Calculations on Cs2Sn2BrCl5 in Pmc21, orthorhombic with r²SCAN+rVV10 yield a density of 3.67 g/cm³, an energy above competing phases of 16 meV/atom and a cohesive energy of 3.30 eV/atom.

Calculations on SrPt in P63/mmc, hexagonal with GGA-PBE yield a volume of 28.2 Å³ per atom.

Calculations on LiSc3O4 in Pm-3m, cubic with r²SCAN yield a formation energy of -3.21 eV per atom.

Calculations on SrPb2Sn in P4/mmm, tetragonal (wavelength: 532, thickness: 10) with GGA-PBEsol yield a least plasma energy over polarisations of 4.20 eV, a reflectance at 532 nm of 80 %, a plasmonic quality −ε1/ε2 at 532 nm of 1.73, a lightness L* of 92, a redness a* of 1 and a yellowness b* of 2.

With HSE, we obtain for Ca2SnS3 in P-3m1, trigonal a calculated least direct gap of 2.25 eV, a calculated band gap with spin-orbit coupling of 2.21 eV, a density of 3.42 g/cm³ and an energy above competing phases of 61 meV/atom.

Calculations on Cu3AuTiTe4 in P-42m, tetragonal (temperature: 300) with Boltzmann equation in PET-MAD, on a structure that the potential relaxed and DFT didn't yield a share of the lattice thermal conductivity that is tunnelling between modes at 300 K by the Boltzmann equation in a learned potential of 11 %, a share of the heat-carrying phonons' scattering that is by four-phonon collisions at 300 K by the Boltzmann equation in a learned potential of 22 %, a free path beyond which half of the heat is carried at 300 K by the Boltzmann equation in a learned potential of 47.7 nm, a lattice thermal conductivity along a at 300 K by the Boltzmann equation in a learned potential of 0.96 W/(m K), a lattice thermal conductivity along b at 300 K by the Boltzmann equation in a learned potential of 0.96 W/(m K) and a lattice thermal conductivity along c at 300 K by the Boltzmann equation in a learned potential of 0.58 W/(m K).

Calculations on KNaAl2S4 in I-4, tetragonal with r²SCAN+rVV10 yield a net magnetic moment of 0.00 μB per atom.

Calculations on Zn2(TeO3)Cl2 in P21/c, monoclinic with r²SCAN yield an electronic permittivity of 3.30.